Simulation summary

HfAuAg (space group No. 107) by DFT-PBEsol → atomic volume 18 Å³/atom
LaCoGe (space group P4/nmm), spins alternating (001) planes by DFT-PBEsol → magnetic moment 0.0 μ_B/atom
Ti2VAu (space group No. 123) by DFT-HSE06 → electronic density of states near the Fermi level (within about 0.2 eV) 0.741 states/eV per atom, ⟨vF⟩ 4.346 10⁵ m/s, ΔE relative to P42/mmc -7.75 meV atom⁻¹
NaLiZnTe2 (space group No. 156) by ωB97X → calculated Eg (direct) 5.904 eV
Cu2PtNiAl4 (space group No. 42) by DFT-PBEsol → atomic volume 13 Å³/atom
ZnPo (space group P63mc), +3% biaxial strain in the (0001) plane, other dimensions held by r²SCAN0 → E_strain 17.61 meV atom⁻¹, mean in-plane stress (negative in compression) 3.196 GPa
ordered Hg0.5Cd0.5Se0.5Te0.5 (space group No. 31) by SevenNet-l3i5 (machine-learned potential) → atomic volume 33 Å³/atom
V2S3 (space group No. 167) by DFT-r2SCAN → atomic volume 16 Å³/atom